Calculated properties

## gaseous IrH(chd), name: (1,3-cyclohexadiene)hydridoiridium
ωB97X-D3(BJ) results
Ir–H interatomic distance (central atom to ligand): 1.655 Å
min. Ir-C distance (centre to ligand): 2.034 Å
center-to-ligand d_max(Ir–C): 2.169 Å
H-Ir-chd angle: 147 degrees

## gaseous IrHF4
PBE0-D3(BJ) results
remark: spin-orbit coupling is treated only roughly; a ground state's spin is unsure
interatomic distance between the central iridium atom and the hydrogen atom of the ligand: 1.532 Å
r_min(Ir–F), centre to ligand: 1.824 Å
maximum Ir-F distance between the central atom and its ligands: 1.886 Å
IAO charge on the central Ir: 1.80 e
q_Bader(Ir), central atom: 2.02 e